First-principles data

HSE06 run on C21H23NO5S in P1 finished: computed band gap = 4.06 eV
r²SCAN run on Ti3Pt2Ga4 in C2/m finished: plasma frequency = 2.19 eV, rms Fermi velocity = 2.89 ×10⁵ m/s, resistivity times mean free path = 33.3 ×10⁻¹⁶ Ω m², lowest plasma frequency = 2.08 eV, highest plasma frequency = 2.36 eV, resistivity times mean free path along best axis = 28.9 ×10⁻¹⁶ Ω m²
r²SCAN run on LaPt2ZnGa2 in P-3m1 finished: plasma frequency = 5.22 eV, rms Fermi velocity = 6.20 ×10⁵ m/s, resistivity times mean free path = 12.7 ×10⁻¹⁶ Ω m², lowest plasma frequency = 2.35 eV, highest plasma frequency = 6.17 eV, resistivity times mean free path along best axis = 9.48 ×10⁻¹⁶ Ω m²
r2SCAN+U+rVV10 run on NH4CuPO4·H2O in Pmn21 finished: energy above hull = 16 meV/atom, density = 2.79 g/cm³
r2SCAN+U+rVV10 run on KMgCoCl6 in P312 finished: mean Bader basin volume (K) = 21.6 Å³, mean Bader basin volume (Mg) = 5.4 Å³, mean Bader basin volume (Co) = 8.7 Å³, mean Bader basin volume (Cl) = 30.1 Å³
r²SCAN run on Ca3RhIn3Sn2 in P-62m finished: absorption of a small sphere in water (400 to 700 nm) = 17 μm²/μm³, absorption of a small sphere in water (700 to 1350 nm) = 5.1 μm²/μm³
r2SCAN+rVV10 run on C8H6O6Pb in P-1 finished: shear modulus = 15.3 GPa, Young's modulus = 39.6 GPa, Poisson ratio = 0.30, density = 3.30 g/cm³, hydrostatic bulk modulus = 26.4 GPa, universal anisotropy index = 4.0
r2SCAN+rVV10 run on Sn5SbSe4 in I4/m finished: reflectance (450 nm) = 65 %, reflectance (550 nm) = 67 %, reflectance (633 nm) = 63 %, reflectance (650 nm) = 63 %
r²SCAN run on Ca2MgRh4Sb3 in P-4m2 finished: resistivity times mean free path along worst axis = 25.7 ×10⁻¹⁶ Ω m²
r2SCAN+rVV10 run on CuTe2Se2 in C2/c finished: states at the Fermi level per eV per atom of its element (Cu 3d) = 0.24, states at the Fermi level per eV per atom of its element (Te 5s) = 0.032, states at the Fermi level per eV per atom of its element (Te 5p) = 0.36, states at the Fermi level per eV per atom of its element (Se 4p) = 0.40
HSE06 run on Hf2Pd2GaSb in I-42d finished: computed least direct gap = 0.63 eV, computed band gap with spin-orbit coupling = 0.63 eV, computed least direct gap with spin-orbit coupling = 0.63 eV
r2SCAN+U+rVV10 run on AlMoBr7 in Pc finished: site moments (Mo) = 1.56 μB